We ran MACE-MPA-0 (machine-learned potential) on CaAu5Si2 (space group Immm, orthorhombic) and found that its volume is 19.5 Å³ per atom.

When WAl4 (space group I4/m, tetragonal) is calculated with mBEEF, the volume is 14.9 Å³ per atom.

When Zn3SbI3 (space group Pm, monoclinic) is calculated with PET-OMat-S (machine-learned potential), the formation energy is -0.48 eV per atom.

We ran HSE06+D3 on LiCdI3 (space group C2/m, monoclinic) (uniaxial strain ε = -1.6% along [100]) and found that its lattice constant a is 14.43 Å, its lattice constant b is 4.332 Å, its lattice constant c is 12.07 Å, its density is 4.413 g/cm³, its mean distance to the nearest neighbour is 2.804 Å and its shortest distance from Li to its first shell of neighbours is 2.828 Å.